Simulation summary

Formula & System & Functional & Remark & Result \\
\hline
aqueous reaction Si(OH)₃-NHSiH₃ + F⁻ (Si–N cleavage, SiN_x cluster model) & with 4 extra explicit water molecules and 1 M etchant, via an associative route & r2SCAN-D4/SMD//B3LYP-D4 & this method missed its lab check & Gibbs energy of the reactant complex relative to the separated reactants (25 °C) 2.3 kJ/mol; Gibbs energy of the first transition state relative to the separated reactants (Si-F forms, 25 °C) 34.2 kJ/mol; Gibbs energy of the first intermediate relative to the separated reactants (adduct, 25 °C) 22.2 kJ/mol; Gibbs energy of the second transition state relative to the separated reactants (H transfer, 25 °C) 42.3 kJ/mol; Gibbs energy of the second intermediate relative to the separated reactants (adduct, 25 °C) 37.7 kJ/mol; Gibbs energy of the third intermediate relative to the separated reactants (adduct, 25 °C) 26.2 kJ/mol \\
breaking of the Ga-O bond in a cluster model of Ga₂O₃, GaCl₂(H₂O)-OGa(OH)₂(H₂O), by HF with H₃O⁺ participation in the aqueous phase & pathway with the new ligand coordinating to the metal first, 3 additional explicit waters, preformed etchant complex at 1 mol/L & r2SCAN-D4/SMD//B3LYP-D4 & this method missed its lab check; includes the metal's uptake of water; the metal may hold too few waters; forms with a further bridge, which can be much lower, were left out & Gibbs energy of the reactant complex relative to the separated reactants (25 °C) -52.9 kJ/mol; Gibbs energy of the first transition state relative to the separated reactants (Ga-F forms, 25 °C) -33.6 kJ/mol; Gibbs energy of the intermediate relative to the separated reactants (with the bond whole and a new group other than water on the metal, 25 °C) -46.0 kJ/mol; Gibbs energy of the product complex relative to the separated reactants (25 °C) -40.4 kJ/mol \\